DFT results

crystal & symmetry & functional & bulk modulus [GPa] \\
\hline
TeSeO$_{4}$ & Cc & r²SCAN+rVV10 & 37 \\
In$_{8}$Ag$_{3}$Sr$_{3}$ & Immm & r²SCAN & 49 \\
Co$_{3}$Cr$_{3}$Ta$_{6}$C$_{2}$ & Imm2 & r²SCAN & 223 \\
Zn$_{3}$Co & I4/mmm & r²SCAN & 131 \\
Th$_{4}$AuSe$_{3}$ & I4/mmm & r²SCAN+rVV10 & 105 \\
Cs$_2$ZnBr$_4$ & Pnma & r²SCAN+rVV10 & 15 \\
Sn$_{4}$CsS$_{8}$ & R$\bar{3}$m & r²SCAN & 22 \\
KCaCO$_{3}$F & P$\bar{6}$m2 & r²SCAN & 60 \\
L12 Pt$_{3}$Ni & - & r²SCAN & 254 \\
PdLiSb & P6$_{3}$/mmc & PBEsol & 89 \\
Cd$_{2}$AuK & Cmcm & r²SCAN & 29 \\
CoTiLiGe & F$\bar{4}$3m & PBEsol & 153 \\